{"compound": "Rh₂Cr", "space_group": "Cmcm", "method": "GGA-PBEsol", "cell volume per atom [Å3/atom]": 12.8}
{"compound": "Cd2Hg2SSe3", "space_group": "Pm", "system": "Cl substituting for Se (site 1 of 3), 1 in 12", "method": "GGA-PBEsol", "ΔE_sub [eV]": -0.10}
{"compound": "VMo₃S₃Se₅", "space_group": "P3m1", "system": "substitutional iron impurity at the molybdenum site (site 1 of 3), substituted fraction x = 1/9", "method": "SevenNet-l3i5 (machine-learned potential)", "remark": "doubtful: it includes the strain energy of another functional's geometry", "ΔE_sub [eV]": 1.44}
{"compound": "TiZrSiGeTe₂", "space_group": "Pmm2", "method": "SOGGA", "density of electronic states g(E) within roughly 0.4 eV on either side of the Fermi level [states/eV per atom]": 0.298, "energy of mixing ΔE_mix (reference states: ZrTiGe₂Te₂ and ZrTiSi₂Te₂, both in space group P4mm) [meV atom⁻¹]": 8.158}
{"compound": "PdAl2", "space_group": "Fm-3m", "system": "Ti substituting for Al, 1 in 32", "method": "r²SCAN", "remark": "doubtful", "ΔE_sub [eV]": 0.80}
{"compound": "Ni₃Nb", "system": "(0001) thin film, ≈13 Å thick, Nb → Ti substitution at the outermost Nb sites", "method": "r²SCAN", "E_vac − E_F [eV]": 4.82}
{"compound": "Bi₂SnIn₉", "space_group": "P4/mmm", "method": "AM05", "density of electronic states g(E) within roughly 0.4 eV on either side of the Fermi level [states/eV per atom]": 0.527}
{"compound": "LiSb₃O₈", "space_group": "P2₁/c", "system": "substitutional chlorine impurity at the oxygen site (site 3 of 4), 3.12% Cl doping", "method": "r²SCAN", "unit-cell parameter a [angstrom]": 5.668, "unit-cell parameter b [angstrom]": 4.788, "c [angstrom]": 10.44, "mean distance between the dopant and its 3 nearest neighbours [angstrom]": 2.340, "relative change in volume per atom [%]": 3.597}